First-principles data

According to DFT-PBEsol, the (1 0 1) surface plane of Co2B (I4/mcm) (6.4 Å film) has a magnetic moment of 0.8 μB/atom.